Calculated properties

## Li3FeMoO5 (space group P1, No. 1)
r²SCAN results
remark: the magnetic order is undecided
net magnetic moment: 0.17 μB/atom

## RbGeIO6 (space group P312, No. 149)
r²SCAN results
net magnetic moment: 0.00 μB/atom

## Rb3(N3)F2 (space group C2/m, No. 12)
r²SCAN results
net magnetic moment: 0.00 μB/atom

## Li3Tl2 (space group I4/mmm, No. 139)
r²SCAN results
net magnetic moment: 0.00 μB/atom

## LiMgIn (space group P3m1, No. 156)
r²SCAN results
net magnetic moment: 0.00 μB/atom

## Zr2CuSb3 (space group P-4m2)
r²SCAN results
net magnetic moment: 0.00 μB/atom

## Na2Sn2S3 (space group C2/m, No. 12)
HSE06+D3 results
net magnetic moment: 0.00 μB/atom

## Bi2(OH)3F3 (space group P-6, No. 174)
r²SCAN results
net magnetic moment: 0.00 μB/atom